Simulation summary

r²SCAN-D4/SMD//B3LYP-D4 gives the aqueous cleavage of the P-O bond of PO(OH)2-OSi(OH)3 (a cluster model of phosphosilicate glass) by HF (3 further explicit waters, etchant at 1 mol/L, associative path) (remark: this method missed its lab check) a ΔGRC relative to isolated reactants (T = 25 °C) of -22.3 kJ/mol.

PBEsol on HSE06 geometries predicts that a vanadium-for-Ti substitution in antiferrodistortive SrTiO₃ (charge 0, spin 1/2, about C1 symmetry, nucleus: O with 2 Ti at 1.90 to 2.00 Å and 2 Sr at 2.69 to 2.72 Å, 4.29 Å from the atom with the most spin, mean of 2 alike) (remark: some of the distortion may be the host's own) has an a_iso(¹⁷O) of 0.28 MHz, a ¹⁷O anisotropic hfi parameter (A∥ − a)/2 of -0.68 MHz, a ¹⁷O quadrupole coupling constant of -0.60 MHz and an integrated spin magnetization in the atom's Voronoi volume of 0.005 electrons.

DD-PBE0 on HSE06 geometries predicts that Zr on Hf's site next to interstitial H in monoclinic HfO2 (P21/c) (charge 0, spin 1/2, about C1 symmetry, nucleus: Zr with 7 O at 2.14 to 2.25 Å and 1 H at 2.34 Å, part of the defect and with the most spin) (remark: hardly checked against measurements for such a metal; this charge is never the stable one; the orbital term is left out, and may be large; the isotropic part lacks core polarization) has a ⁹¹Zr dipolar hyperfine term T (A∥ = a_iso + 2T) of -14.4 MHz.

optB88-vdW//rev-vdW-DF2 predicts that adsorbed CCHCCC on Al/Ru-terminated RuAl(110) (remark: the same calculation in rev-vdW-DF2 missed its lab check) has a reaction energy of formation from gaseous CH₄ and gaseous H₂ of 7.12 eV.

rev-vdW-DF2 predicts that Si3H8 adsorbed on Ru/Si-terminated CsCl-type RuSi(110) precovered with 2.1 tmm per nm² (0.97 nm² cell, tmm: trimethylenemethane) (remark: an adsorbate has partly split; it may split as it lands) has an adsorbate net charge from Bader charge analysis of 0.47 e, a ΔWF on adsorption of 0.11 eV and a top harmonic vibrational frequency of the adsorbed species of 2102 cm-1.

r²SCAN+rVV10//rev-vdW-DF2 predicts that the reaction CH3CH(CH2)NC(CH2)NCH(CH3)CH3* → CH3CH(CH3)NC(CH2)NCH(CH2)CH2* + H* on Ni/Si-terminated NiSi(010) (axes b < a < c) (remark: the same calculation in rev-vdW-DF2 missed its lab check; the surface itself rearranges) has an activation energy (Ea) relative to the adsorbed reactant state of 1.03 eV.

HSE06 ΔSCF on r²SCAN geometries gives the (Mg_Ga + Gaᵢ) complex in beta-Ga₂O₃ (C2/m) (charge 0, on the Ga site with 6 O at 1.94 to 2.08 Å, atom: Mg with 6 O at 1.90 to 2.24 Å and 1 Ga at 2.56 Å, part of the defect) (remark: such values missed their lab check, which had only other elements; the frozen core may make Mg's shifts 10 to 20% too large) a Mg 2p core-level binding energy shift relative to substitutional Mg on the Ga site in charge state -1 of 1.11 eV.

RPBE on rescaled PBEsol geometries predicts that an extra O atom in amorphous VN (begun with parallel moments, mean over cells, without zero-point energy) (remark: not checked against measurements; leaves out a cell with no converged saddle; for H in metallic glasses such barriers are mostly above the measured ones; a learned potential made the glass) has an energy barrier to permeation per permeating atom measured from gas-phase O₂ (S = 1) of -0.31 eV.